First-principles data

With DFT-LDA, we obtain for cubic FeH6Rb3 (Fm-3m) a magnetization M of 0.1 μB per atom. With HSE, we obtain for EuCo4P3 (P4/mmm) a magnetization M of 0.9 μB per atom. With r²SCAN, we obtain for tetragonal Ge2NpPd2 (I4/mmm) a magnetization M of 0.8 μB per atom. Calculations on orthorhombic B2Mn4TaTi (Amm2) with r²SCAN (remark: doubtful) yield a magnetization M of 1.1 μB per atom. With r²SCAN, we obtain for monoclinic Ag2CuNiO4 (P2/m) (+1% biaxial strain in the (001) plane) (remark: doubtful) a magnetization M of 0.3 μB per atom. With HSE, we obtain for tetragonal Sb2U (P4/nmm) (remark: not the ground state) a magnetization M of 0.7 μB per atom. With DFT-LDA, we obtain for tetragonal Fe8Ir (I4/mmm) a magnetization M of 0.0 μB per atom. With r²SCAN, we obtain for tetragonal As2Ba2MnO2Zn2 (I4/mmm) (spins alternating (101) planes) a magnetization M of 0.0 μB per atom.